Simulation summary

Within PBEsol, Mg2PN3 [Cmc21] (+0.5% uniaxial strain along [001]) (remark: without LO-TO splitting) is found to have a highest-frequency Γ mode without LO–TO splitting of 985 cm-1. Within LDA, La2PSe [P4/mmm] (remark: without LO-TO splitting) is found to have a highest-frequency Γ mode without LO–TO splitting of 233 cm-1.